{"compound": "K3 Pu1 Sb2 Se6", "space_group": "C2/m", "method": "r2SCAN+rVV10 shifted to the HSE06 gap", "theoretical onset above band gap [eV]": 0.60, "onset of direct absorption at 10 per μm [eV]": 2.95, "direct absorption at 589 nm [per μm]": 0.023, "efficiency of an ideal solar cell 0.5 μm thick by direct absorption [%]": 10.5}
{"compound": "H2 O6 P2 Rb1 V1", "space_group": "Cmc2₁", "method": "HSE06", "sizes of the largest moments within atomic spheres (V) [μB]": 1.57}
{"compound": "Eu2 H6 Mg1", "space_group": "P3̄m1", "method": "r2SCAN + SOC", "orbital moments (spins along c, Eu) [μB]": -0.063, "orbital moments (spins along a, Eu) [μB]": -0.064}
{"compound": "Se2 Sr1 Te1", "space_group": "Pmn2₁", "method": "r2SCAN+rVV10", "theoretical band gap [eV]": 0.94}
{"compound": "MnSnOCl2", "space_group": "Cmcm", "method": "HSE06", "theoretical band gap [eV]": 3.65}
{"compound": "Ti6RhBi2", "space_group": "P-62m", "method": "r2SCAN", "states at the Fermi level [per eV per atom]": 0.46}
{"compound": "Br2 Cl6 Mg1 Sn3", "space_group": "C2/m", "method": "r2SCAN+rVV10 shifted to the HSE06 gap", "onset of direct absorption at 1 per μm [eV]": 2.93, "theoretical onset above band gap [eV]": 0.13, "onset of direct absorption at 10 per μm [eV]": 3.35, "direct absorption at 589 nm [per μm]": 0.00, "efficiency of an ideal solar cell 0.5 μm thick by direct absorption [%]": 5.1}
{"compound": "Al7 Mg1", "space_group": "Fm3̄m", "method": "r2SCAN", "states at the Fermi level per eV per atom of its element (Al 3p)": 0.22}
{"compound": "In1 Mg5 Rh4", "space_group": "P4/mmm", "method": "r2SCAN", "interband ε2 (0.5 eV)": 72, "interband ε2 (0.75 eV)": 50, "interband ε2 (1 eV)": 36, "interband ε2 (1.25 eV)": 18, "interband ε2 (1.5 eV)": 17, "interband ε2 (2 eV)": 14}
{"compound": "Na3 Se6 Ti2 V1", "space_group": "C2/m", "method": "r2SCAN shifted to the HSE06 gap", "theoretical onset above band gap [eV]": 0.22, "onset of direct absorption at 10 per μm [eV]": 1.47, "direct absorption at 589 nm [per μm]": 20, "efficiency of an ideal solar cell 0.5 μm thick by direct absorption [%]": 24.4}
{"compound": "Mg3Cu7Si4", "space_group": "C2/m", "method": "r2SCAN", "volume [Å³/atom]": 14.2}
{"compound": "Au1 Hf4 In1", "space_group": "P4/mmm", "method": "r2SCAN", "resistivity times mean free path along worst axis [×10⁻¹⁶ Ω m²]": 23.0}